Calculated properties

## Sr2InReO6 (P21/c)
DFT (r2SCAN) results
current spin polarization along the optimal direction: 0.0 %
maximal altermagnetic spin-splitting energy: 0.00 eV
mean altermagnetic band splitting: 0.000 eV
energy by which the lowest altermagnetic ordering is favored over its best non-AM competitor: -17.3 meV per magnetic atom

## FeO<sub>2</sub> (iron dioxide) (I-42d)
DFT (r2SCAN) results
current spin polarization along the optimal direction: 0.0 %
maximal altermagnetic spin-splitting energy: 0.10 eV
energy by which the lowest altermagnetic ordering is favored over its best non-AM competitor: 101.5 meV per magnetic atom

## CuCl<sub>2</sub> (cupric chloride) (I4<sub>1</sub>/a)
r²SCAN+rVV10 results
current spin polarization along the optimal direction: 0.0 %
maximal altermagnetic spin-splitting energy: 0.00 eV
mean altermagnetic band splitting: 0.000 eV
energy by which the lowest altermagnetic ordering is favored over its best non-AM competitor: -9.2 meV per magnetic atom

## calcium vanadium oxide (Ca<sub>2</sub>V<sub>3</sub>O<sub>5</sub>) (P4<sub>2</sub>/m)
DFT (r2SCAN) results
current spin polarization along the optimal direction: 0.0 %
maximal altermagnetic spin-splitting energy: 0.00 eV
mean altermagnetic band splitting: 0.000 eV
energy by which the lowest altermagnetic ordering is favored over its best non-AM competitor: -0.5 meV per magnetic atom